{"compound": "tetragonal AlInMgO4", "space_group": "P4_122, #91", "method": "r2SCAN + SOC", "SOC-induced valence-band spin splitting [meV]": 0.00, "magnitude of the conduction-band spin splitting [meV]": 0.00}
{"compound": "MgAu2In", "space_group": "P2/m", "method": "r2SCAN", "plasma frequency [eV]": 7.74, "Fermi velocity vF (rms) [×10⁵ m/s]": 12.2, "ρ·λ [×10⁻¹⁶ Ω m²]": 10.4, "lowest plasma frequency ωp [eV]": 7.21, "maximum plasma energy ħω_p [eV]": 8.00, "figure of merit ρλ along the optimal transport axis [×10⁻¹⁶ Ω m²]": 9.86}
{"compound": "tetragonal MnRbTe2", "space_group": "I-4m2, #119", "method": "r2SCAN+rVV10", "reflectivity at 450 nm [%]": 23, "reflectivity at 550 nm [%]": 14, "reflectivity at 633 nm [%]": 8, "reflectivity at 650 nm [%]": 7}
{"compound": "monoclinic Ag2Sn", "space_group": "C2/m, #12", "method": "r2SCAN", "plasma frequency [eV]": 6.88, "Fermi velocity vF (rms) [×10⁵ m/s]": 11.1, "ρ·λ [×10⁻¹⁶ Ω m²]": 12.0, "lowest plasma frequency ωp [eV]": 6.17, "maximum plasma energy ħω_p [eV]": 7.45, "figure of merit ρλ along the optimal transport axis [×10⁻¹⁶ Ω m²]": 10.4}
{"compound": "orthorhombic Er5In4Ni2", "space_group": "Pbam, #55", "method": "r2SCAN", "single-crystal elastic constant C44 [GPa]": 48.2, "single-crystal elastic constant C55 [GPa]": 57.3, "single-crystal elastic constant C66 [GPa]": 45.7}
{"compound": "MgCo3O(PO4)3", "space_group": "P-1", "method": "r2SCAN+U shifted to the HSE06 gap", "refractive index (589 nm, 30° from c)": 2.06, "refractive index for 589 nm light polarised at an angle of 34° to the a-axis": 2.24, "index of refraction at 589 nm along a principal axis tilted 45° from b": 2.33}
{"compound": "orthorhombic FeMg2O4", "space_group": "Cmmm, #65", "method": "HSE06", "calculated lowest direct bandgap [eV]": 3.19}
{"compound": "trigonal Au2MoPd2", "space_group": "P-3m1, #164", "method": "r2SCAN", "mean net atomic charge of Mo from Bader analysis [e]": 0.58, "mean net atomic charge of Pd from Bader analysis [e]": -0.23, "mean net atomic charge of Au from Bader analysis [e]": -0.07}
{"compound": "monoclinic Bi2CuO7S", "space_group": "C2/c, #15", "method": "r2SCAN shifted to the HSE06 gap", "real part of the refractive index for E ∥ c at 589 nm": 1.91, "RI (589 nm, ⊥ bc plane)": 2.01, "refractive index at 589 nm for light polarized along b": 2.12}
{"compound": "GdAlO3", "space_group": "Imma", "method": "r2SCAN", "2p orbital population per O atom (occupied states)": 5.0, "occupied O 2p band center relative to the valence band maximum [eV]": -2.21}
{"compound": "multilayer C2Ti3 MXene", "method": "r2SCAN", "ε1 at 633 nm": 1.4, "imaginary part of the dielectric constant at a wavelength of 633 nm": 19}
{"compound": "monoclinic KNiNpSe3", "space_group": "P2_1/m, #11", "method": "r2SCAN+rVV10", "average Bader volume per K atom [Å^3]": 21.0, "average Bader volume per Ni atom [Å^3]": 13.6, "average Bader volume per Np atom [Å^3]": 20.8, "average Bader volume per Se atom [Å^3]": 34.7}
{"compound": "BaCd2P2", "space_group": "P-3m1", "method": "r2SCAN+rVV10 shifted to the HSE06 gap", "ordinary refractive index at 589 nm": 3.81, "real part of the refractive index for E ∥ c at 589 nm": 3.80}
{"compound": "Sb2TeBr", "space_group": "R-3m", "method": "r2SCAN+rVV10", "E_hull [meV per atom]": 29, "cohesive energy (E_coh) [eV/atom]": 2.66, "density [g cm⁻³]": 5.54, "heat of formation with spin-orbit effects included [eV/atom]": -0.259}
{"compound": "cubic Cl6NiPdTl2", "space_group": "Fm-3m, #225", "method": "r2SCAN+U", "calculated E_gap [eV]": 0.60}
{"compound": "cubic K2O12P3PrZr", "space_group": "P2_13, #198", "method": "r2SCAN", "density [g cm⁻³]": 3.39}
{"compound": "FeIn2TeSe3", "space_group": "P1", "method": "r2SCAN+rVV10 shifted to the HSE06 gap", "refractive index (589 nm, 48° from c)": 2.85, "index of refraction at 589 nm along a principal axis tilted 13° from b": 2.95, "refractive index for 589 nm light polarised at an angle of 13° to the a-axis": 3.02}
{"compound": "Zr3TeI7", "space_group": "P3m1", "method": "HSE06", "calculated E_gap [eV]": 1.10}
{"compound": "orthorhombic CuNb3Rh4", "space_group": "Pmma, #51", "method": "r2SCAN", "reflectivity at 450 nm [%]": 58, "reflectivity at 550 nm [%]": 60, "reflectivity at 633 nm [%]": 62, "reflectivity at 650 nm [%]": 62}
{"compound": "tetragonal AlPdRhZr", "space_group": "I-4m2, #119", "method": "r2SCAN", "imaginary part of the dielectric constant due to interband transitions at 3 eV": 16, "imaginary part of the dielectric constant due to interband transitions at 5 eV": 12}
{"compound": "triclinic Cu6La4MgS10", "space_group": "P-1, #2", "method": "r2SCAN", "mean atomic volume [Å³ per atom]": 19.4}
{"compound": "tetragonal ytterbium difluoride", "space_group": "P4_2/mnm, #136", "method": "r2SCAN", "net μ_spin (SOC) [μB per formula unit]": 0.06}
{"compound": "orthorhombic FeRu3", "space_group": "Pmmn, #59", "method": "r2SCAN", "Fermi-level DOS projected onto Fe 3d orbitals (per eV per Fe atom)": 0.58, "Fermi-level DOS projected onto Ru 4d orbitals (per eV per Ru atom)": 0.79}
{"compound": "K3Mg2PuCl9", "space_group": "C2/m", "method": "r2SCAN+rVV10", "magnetization M [μB per atom]": 0.40}